Computed values

## CoNi2Cl5Br (Cm)
rev-vdW-DF2 results
mean distance from Ni to its 6 nearest neighbours: 2.402 Å
mean distance from Co to its 6 nearest neighbours: 2.456 Å

## Ti5Ni3Si8 (Pm)
GGA-PBEsol results
mean distance from Ni to its 6 nearest neighbours: 2.368 Å

## Pd6NiPtGe4Si4 (Cm)
GGA-PBEsol results
mean distance from Ni to its 6 nearest neighbours: 2.438 Å
mean distance from Pt to its 6 nearest neighbours: 2.515 Å

## Pt3NiSi4 (Cm)
r²SCAN results
mean distance from Ni to its 6 nearest neighbours: 2.404 Å

## NiRhAs2Se6 (C2)
rev-vdW-DF2 results
mean distance from Ni to its 6 nearest neighbours: 2.435 Å
mean distance from Rh to its 6 nearest neighbours: 2.485 Å